SrLaAuTe3 (space group Cmcm) | r2SCAN+rVV10 | V/N: 32 A^3/atom
barium cerium aluminum oxide (Ba₃CeAl₂O₈) (space group P3̄m1, No. 164) | r²SCAN | V/N: 16 A^3/atom
MoCaSrRaO₆ (space group F4̄3m, No. 216) | r²SCAN | V/N: 15 A^3/atom
BSeF (space group C2/m, No. 12) | r2SCAN+rVV10 | V/N: 16 A^3/atom
intermetallic SrHfCu₄Al₂ (space group P6̄m2, No. 187) | r²SCAN | V/N: 18 A^3/atom
intermetallic TiMo₈ (space group C2/m, No. 12) | r²SCAN | V/N: 16 A^3/atom
Nb2Pd9In (space group P4/mmm) | r²SCAN | V/N: 16 A^3/atom
barium cobalt carbide (BaCoC) (space group Pnma, No. 62) | r²SCAN | V/N: 19 A^3/atom